First-principles data

NaInO₂ (R-3m), ε_[1-100] = -0.8%, uniaxial
functional: TPSS
calculated band gap: 2.20 eV
expt.: unstrained NaInO2 (R-3m): band gap 3.9 eV (powder)

Mo₂Re₂S₅Te₃ (P3m1)
functional: DFT (LDA)
calculated band gap: 0.00 eV

TiSn₃S₆Se₂ (C2)
functional: hybrid DFT (HSE06)
calculated band gap: 0.94 eV

Cs₂TlCl₃ (Immm)
functional: PET-OMAD-S (machine-learned potential)
Hill shear modulus: 6.57 GPa
isotropic Young's modulus in the Voigt–Reuss–Hill (VRH) scheme: 17.49 GPa
Hill-averaged Poisson ratio: 0.331
longitudinal sound velocity v_l (polycrystalline): 2.471 km s⁻¹
aggregate shear-wave velocity V_S: 1.243 km s⁻¹
elastic Debye temperature θ_D: 124.0 K